Compound & Symmetry & Case & Theory & Surface energy [J/m2] \\
\hline
Y₃ZrN₄(201) & Cmmm & Y₃ZrN₄ termination above Y₃ZrN₄ & r²SCAN & 1.2 \\